First-principles data

Compound & Space group & System & Functional & Remark & Result \\
\hline
wurtzite gallium mononitride & - & Sn-on-Ga substitution, charge state +1 & r2SCAN & such values missed their lab check, which had only other elements & Ga 2p core-electron binding energy shift ΔCEBE referenced to defect-free bulk (initial-state model, mean of 10 atoms at a distance of 3.2 Å from the defect centre) 0.45 eV \\
zinc monoxide (ZnO) & P6_3mc & (10-10) inversion domain boundary with the IDB* structure, n = 10×10²⁰ cm⁻³ & PBEsol on r2SCAN geometries & not checked against measurements & fault energy per unit area 168 mJ/m² \\